Calculated properties

* Tb2Co3Si (terbium cobalt silicide) in P63/mmc: DFT-PBE mean atomic volume 15.4 Å^3/atom
* 3R-tungsten disulphide in R3m, +0.8% [11-20] uniaxial strain: HSE06@PBE calculated E_g 1.34 eV; vs observed: unstrained WS2 (3R, R3m): optical gap 2.07 eV
* Pb2HfSnO6 (lead hafnium tin oxide) in P4/mmm: DFT-PBEsol length of lattice vector a 4.103 Å, lattice constant c 8.133 Å, ρ 9.793 g/cm^3, average nearest-neighbor distance 2.207 Å, shortest bond length from Hf to its first coordination sphere 2.045 Å, maximum first-shell bond length around hafnium 2.052 Å
* Ge2Bi2STe4 in Cm: DFT (r2SCAN) mean atomic volume 33.0 Å^3/atom
* MnNiS2 (manganese nickel sulfide) in Fd-3m: DFT (LDA) electronic DOS in a window of about ±0.4 eV centered on the Fermi energy 0.750 states/eV per atom, degree of spin polarisation around E_F -11.37 %, maximum spin magnetic moment on a single atom 3.064 Bohr magnetons
* GeAl2O4 in Fd-3m: DFT-PBEsol (remark: doubtful: the cell is unstable against strain in DFT) c11 220.0 GPa, c12 147.7 GPa, c44 -50.06 GPa
* pyrochlore La2Ti2O7 in Fd-3m, +3% biaxial strain in the (001) plane, other dimensions held: PET-OMAD-S (machine-learned potential) total energy per atom referenced to zero strain 14.46 meV/atom, average in-plane stress (σ_xx + σ_yy)/2 (tensile > 0) 6.468 GPa
* CoRuNi2Ge4 (cobalt ruthenium nickel germanide) in Pm, -1.2% [010] uniaxial strain: SevenNet-0 (machine-learned potential) (remark: doubtful: it relaxed to a cell whose proportions differ from the given one's by over 8%) total energy per atom referenced to zero strain 0.087 meV/atom, axial stress under uniaxial loading (tensile positive) -0.165 GPa
* ordered NiS0.5Se0.5 in P4mm: DFT (LDA) (remark: doubtful: it relaxed to a cell whose proportions differ from the given one's by over 8%) incompressibility 72 GPa
* W2MoSi6 (tungsten molybdenum silicide) in C222, biaxially strained by -3% in the (010) plane, cell otherwise fixed: DFT-PBEsol average nearest-neighbor distance 2.484 Å, shortest bond length from W to its first coordination sphere 2.502 Å, maximum first-shell bond length around tungsten 2.630 Å
* intermetallic Cu3Al in P-3m1, external pressure of 2 GPa: DFT (r2SCAN) electronic DOS in a window of about ±0.2 eV centered on the Fermi energy 0.244 states/eV per atom, average Fermi velocity 8.482 10⁵ m/s
* Ga2PAs in P213: HSEsol calculated lowest direct bandgap 0.322 eV; vs observed: GaP0.5As0.5 (alloy, F-43m): smallest direct gap 2.04 eV (polycrystal, 1e+17 carriers per cm³, 300 K, electroreflectance)